DFT results

SnWO<sub>4</sub> (Cmmm), (100) surface plane, 3.4-Å-thick slab; RPBE (remark: doubtful); E<sub>vac</sub> − E<sub>F</sub>: 6.75 eV
ordered Ga<sub>0.8</sub>Al<sub>0.2</sub>As (R3m), neutral As-site vacancy (site 2 of 5), 30-atom supercell, elemental reference states; vdW-DF2 (remark: doubtful: it includes the strain energy of another functional's geometry); energy of formation: 1.96 eV
BiSb<sub>3</sub>Se<sub>2</sub>Te<sub>4</sub> (Cm); GGA-PBEsol; minimum nearest-neighbour distance: 2.817 angstrom
NaAsF6, (001) film, about 8 Å thick (on the ordered crystal's own axes); GGA-PBEsol; ionization potential (IP): 9.84 eV